DFT results

Formula, Symmetry, Theory, L*, a* value, Yellowness (b*), C*_ab
Ti2PtAgAl2, P-6m2, r2SCAN, 77, 0.00, 7, 7
Ir2FeW, "Pmmm, #47", r2SCAN, 82, -1, -1, 1
Sn2NiCa, "P21/m, #11", r2SCAN, 72, 3, 0.00, 3
Zr6BAs2, P-62m, r2SCAN, 80, -4, 15, 16
IrNi2Te6, "P-31m, #162", r²SCAN+rVV10, 78, 1, 1, 1
Cu2Te3, "C2/m, #12", r²SCAN+rVV10, 83, 0.00, 7, 7
Ir2Mg5Sr, "Immm, #71", r2SCAN, 81, -1, 8, 9
ZrTaSi2As2, P4mm, r2SCAN, 74, 0.00, -5, 5